Calculated properties

Formula; Symmetry; Functional; Remark; Pugh's ductility index (B/G); Longitudinal sound velocity vL [km s⁻¹]; Transverse sound velocity [km s⁻¹]; Mean sound velocity vm [km s⁻¹]; Characteristic Debye temperature Θ [K]; Theoretical minimum κL [W m⁻¹ K⁻¹]
KPbO2; P-1; r²SCAN; -; 1.61; 3.20; 1.87; 2.07; 236; 0.57
Ru4FeTi5; P4/mmm; r²SCAN; metallic, and in good metals electrons carry most of the heat; 1.91; 6.62; 3.68; 4.09; 504; 1.3